Calculated properties

RuRh (P-6m2) by r2SCAN => hyperbolic spectral bandwidth Δ(ħω) 0.00 eV, interband ε2 averaged over 800–2500 nm 87
Mg2InCr3S8 (R-3m) by r2SCAN => minimum chromium–sulfur bond distance d_min 2.43 angstrom, minimum magnesium–sulfur bond distance d_min 2.43 angstrom, minimum indium–sulfur bond distance d_min 2.59 angstrom